Calculated properties

At the DFT-HSE06 level, orthorhombic Ra2ZnAs2 [Ibam] shows a calculated lowest direct bandgap of 1.41 eV, a calculated E_gap with SO coupling of 1.24 eV and a calculated spin-orbit-corrected direct band-gap energy of 1.24 eV.
At the r2SCAN+rVV10 level, C14H28N12O10 [P-1] shows a mean atomic volume of 8.0 Å³ per atom.